We ran DFT (PBE) on the (100) surface of TiNiSi (space group P4/nmm) (9.0 Å film) and found that its surface energy is 2.39 J/m2.

When CaCdF4 (11-20) (space group No. 166) (film 3.8 angstroms in thickness) is calculated with PBE+D4, the surface energy is 0.61 J/m2.

When Fe3Co2Pd (100) (space group No. 65) (film 6.0 angstroms in thickness) is calculated with EAM (force field), the surface energy is 1.65 J/m2.

We ran MACE-MPA-0 (machine-learned potential) on HfNbCrN3 (11-20) (space group No. 156) (film 4.8 angstroms in thickness) and found that its surface energy is 2.24 J/m2.

When Cu3Au-type ZrIr3 (111) (film 11.5 angstroms in thickness) is calculated with BLYP (remark: doubtful: it includes the strain energy of another functional's geometry), the surface energy is 1.97 J/m2.

We ran vdW-DF-cx on ordered In0.5Ga0.5Bi (001) (space group No. 115) (film 19.1 angstroms in thickness) (remark: doubtful: it includes the strain energy of another functional's geometry) and found that its surface energy is 0.44 J/m2.

When the (11-20) surface plane of titanium arsenide (TiAs) (space group No. 194) (film 3.7 angstroms in thickness) is calculated with SevenNet-0 (machine-learned potential), the surface energy is 0.88 J/m2.

When Na2HgSn (110) (space group No. 216) (film 7.6 angstroms in thickness) is calculated with PET-MAD-S 1.6 (machine-learned potential), the surface energy is 0.39 J/m2.

We ran DFT (PBEsol) on MnP-type nickel germanide (001) (film 8.8 angstroms in thickness) (remark: doubtful: it includes the strain energy of another functional's geometry) and found that its surface energy is 1.65 J/m2.

We ran DFT (PBE) on LaZnSbO (100) (space group No. 129) (film 6.4 angstroms in thickness) and found that its surface energy is 0.65 J/m2.

When SrZrO2 (11-20) (space group No. 160) (film 5.5 angstroms in thickness) is calculated with DFT (r2SCAN), the surface energy is 0.52 J/m2.

When the (111) surface of Au (space group Fm-3m) (21.2 Å film) is calculated with EAM (force field), the surface energy is 1.20 J/m2. Measurements on Au (Fm-3m) find a mean surface energy of 1.4 J/m² (solid-vapor).

When the (110) surface of AuIn2 (space group Fm-3m) (9.2 Å film) is calculated with DFT (r2SCAN), the surface energy is 0.66 J/m2.

When the (110) surface of HfTiSi4 (space group F222) (8.5 Å film) is calculated with DFT (LDA) (remark: doubtful: it includes the strain energy of another functional's geometry), the surface energy is 2.43 J/m2.

When SrCdF4 (11-20) (space group No. 166) (film 7.9 angstroms in thickness) is calculated with DFT (LDA), the surface energy is 0.73 J/m2.

We ran DFT (PBEsol) on Sb2SSeTe (010) (space group No. 11) (film 6.1 angstroms in thickness) (remark: doubtful: the cell's symmetry or starting geometry may have kept it from a lower structure) and found that its surface energy is 0.45 J/m2.

When ordered Zr0.5Ti0.5O2 (001) (space group No. 12) (film 12.9 angstroms in thickness) is calculated with PET-MAD-S 1.6 (machine-learned potential), the surface energy is 1.33 J/m2.

We ran PET-OMat-S (machine-learned potential) on Ti2CuAl (110) (space group No. 47) (film 4.6 angstroms in thickness) (remark: doubtful: the cells may differ in a second way, such as a distortion that only some of them made, so their differences needn't come from the stated change) and found that its surface energy is 1.62 J/m2.

When ilmenite-type lithium niobate (0001) (space group No. 148) (film 18.9 angstroms in thickness) is calculated with MACE-MPA-0+D3(BJ) (machine-learned potential), the surface energy is 0.70 J/m2.

We ran DFT (PBEsol) on the (111) surface plane of cuprous oxide (Cu2O) (space group No. 224) (film 10.0 angstroms in thickness) (remark: doubtful: it includes the strain energy of another functional's geometry) and found that its surface energy is 0.96 J/m2.

When ordered Zr0.5Ti0.5Si (100) (space group No. 31) (film 3.7 angstroms in thickness) is calculated with PET-OMat-S (machine-learned potential), the surface energy is 1.85 J/m2.

We ran SevenNet-l3i5 (machine-learned potential) on rutile germanium dioxide (001) (space group No. 136) (film 5.8 angstroms in thickness) and found that its surface energy is 0.92 J/m2.

When GeSi3C3Sn (11-20) (space group No. 160) (film 8.4 angstroms in thickness) is calculated with SevenNet-0 (machine-learned potential), the surface energy is 0.72 J/m2.

When the (100) surface of TaWGe2Si2 (space group C2/m) (8.2 Å film) is calculated with MACE-MPA-0 (machine-learned potential), the surface energy is 1.53 J/m2.